DFT results

[TASK] orthorhombic SrPdO3 (Cmcm) (remark: doubtful): hole mass (harmonic mean over directions) = 2.114 m_e
[DFT-LDA] rhombohedral MoSeTe (R3m): hole mass (harmonic mean over directions) = 1.168 m_e
[DFT (PBEsol)] triclinic ZnGaAlS3O (P1): hole mass (harmonic mean over directions) = 1.031 m_e, shear modulus (Hill average) = 31.05 GPa, Young's modulus (Hill average) = 79.37 GPa, highest zone-centre vibration of the computed cell = 686.2 cm⁻¹, energy of mixing from ZnGaAlS4 and ZnGaAlO4 in the I-4 structure = 36.65 meV/atom, Poisson's ratio (Hill average) = 0.278
[r2SCAN+SOC] trigonal Ge2SnS2Te (P3m1) (remark: doubtful: the gap is so narrow that the bands may be inverted): hole mass (harmonic mean over directions) = 0.378 m_e
[r2SCAN+rVV10] trigonal SnPtS4 (P3m1), 1 + 1 superlattice: hole mass (harmonic mean over directions) = 1.190 m_e
[rMS-RPBEl] orthorhombic Sc2InYN4 (Cmmm) (remark: doubtful): hole mass (harmonic mean over directions) = 0.777 m_e
[WC] monoclinic TlNbO4 (P2/c) (remark: doubtful): hole mass (harmonic mean over directions) = 1.340 m_e
[r2SCAN meta-GGA] Sn2PAs (R3m): hole mass (harmonic mean over directions) = 0.534 m_e